At the r2SCAN+rVV10 level, a freestanding (100)-oriented Hf0.5Zr0.5O2 thin film 4 cation layers thick, cut from the ferroelectric orthorhombic Pca2_1 phase (polar along c, Hf and Zr ordered in alternate layers, after adsorption of 2 H2O on each face of the 26 Å² cell) (remark: not checked against measurements) shows an average metal–oxygen bond distance for O bonded to 2 cations at the positively poled surface of 2.01 angstrom and an avg. Bader charge of O (CN = 2, +P surface) of -1.27 e.